Formula, Space group, Case, lab value, Method, RI at 589 nm (incl. excitons)
monoclinic CaSnCl4, C2/m, +1.2% isotropic strain within the (100) plane, -, HSE06+BSE, 2.205
orthorhombic Mg2SiO4, Cmc21, -, "Mg2SiO4 (forsterite): refractive index = 1.67 (at 589 nm, single value for birefringent crystal)", HSE06+BSE, 1.796